Simulation summary

crystal	symmetry	case	method	remark	surface energy [J/m2]
rhombohedral CaMgGe2Si2(11-20) slab	R3m, rhombohedral	slab thickness = 3.8 Å	r2SCAN	doubtful: it includes the strain energy of another functional's geometry	0.8
orthorhombic ordered Ga0.6Al0.4As0.8Sb0.2(010) slab	Imm2, orthorhombic	slab thickness = 8.3 Å	PBE	-	0.6
VS	Pnma	(100) surface, 11.7 Å film	SevenNet-0 (machine-learned potential)	-	1.0
cubic NiCu2(110) slab	Fm-3m, cubic	slab thickness = 5.6 Å	r²SCAN+rVV10	-	1.7